Simulation summary

Formula & System & Functional & Remark & ¹¹⁵In NMR quadrupolar coupling parameter C_Q [MHz] \\
\hline
amorphous InGaZnO$_{4}$ cooled from the melt at 270 K/ps & In atom (bonded to 5 O; 2.69 Å from the defect) at interstitial H (charge +1; as a hydroxyl; nearest metals Zn at 2.2 Å, Ga at 2.4 Å, Zn at 2.6 Å, Zn at 2.7 Å and In at 2.7 Å) & LAK on r2SCAN geometries & such values missed their lab check, which had only other elements; a learned potential made the glass & 313 \\